Computed values

| Compound | Symmetry | Case | Method | Remark | Formation energy from the elements [eV atom⁻¹] |
|---|---|---|---|---|---|
| HfSeTe | - | free-standing 2D crystal | r2SCAN meta-GGA | - | -1.25 |
| LiAsSe2 | P4/mmm | - | DFT (PBEsol) | - | -0.49 |
| Mn2PtCdSb2 | Pm | - | DFT (PBE) | doubtful: it includes the strain energy of another functional's geometry | 0.08 |
| Al3PAs2 | Imm2 | - | SCAN | doubtful: it includes the strain energy of another functional's geometry | -0.65 |
| YGaAl2N4 | P3m1 | - | DFT-LDA | - | -1.39 |
| Ta5As4 | I4/m | - | PET-OMAD-S (machine-learned potential) | - | -0.56 |
| InGaTe2 | I4cm | - | SCAN | doubtful: it includes the strain energy of another functional's geometry | -0.29 |
| ZrTiN2 | C2/m | - | revTPSS | doubtful: it includes the strain energy of another functional's geometry | -1.79 |